DFT results

1. orthorhombic SiGe₂ (space group C222₁): PET-OMAD-S (machine-learned potential) Voigt–Reuss–Hill shear modulus 39.76 GPa, Young's modulus (Voigt–Reuss–Hill average) 97.72 GPa, Poisson's ratio νH in the Hill approximation 0.229, Vickers hardness predicted by an empirical model 6.003 GPa, polycrystalline longitudinal elastic wave velocity vl 4.758 km s⁻¹, speed of sound (shear waves, polycrystal) 2.821 km s⁻¹